{"formula": "monoclinic Mo3Al8", "sg": "C2/m", "case": "off-stoichiometric, +0.2 at.% Mo, cell angle beta = 101 deg", "xc": "r²SCAN + transition-state theory with r²SCAN vibrations", "remark": "this method missed its lab check on diffusion in compounds; a lower path may exist", "Ea of the net-transport (non-tracer) diffusivity of Mo along a at 300 °C [eV]": 2.88, "log₁₀(Da / cm² s⁻¹) for net Mo transport at 100 °C (non-tracer)": -42.1, "log₁₀(Da / cm² s⁻¹) for net Mo transport at 300 °C (non-tracer)": -28.6, "log₁₀(Da / cm² s⁻¹) for net Mo transport at 400 °C (non-tracer)": -24.8, "frequency factor D0 for net Mo transport along a (not the tracer value) [cm²/s]": 0.0006, "activation volume for net-transport (non-tracer) diffusion of Mo along the a axis [atomic volumes]": 0.80}